First-principles data

Q: What does r2SCAN + one-dimensional multiphonon theory with HSE06 coupling give for Ge on Si's site next to interstitial H in 4H-SiC [P63mc] (on the quasi-cubic site of Si, net spin 1 μB at charge 0 and 0 μB at charge -1) (remark: one charge is never the lowest (negative U); the pair isn't bound at some charges; from an extrapolated curve; other routes probably dominate; such values missed their lab check badly, and real capture can be far faster)?
A: The σp (direct multiphonon, 300 K, q = -1) is 1e-16 cm².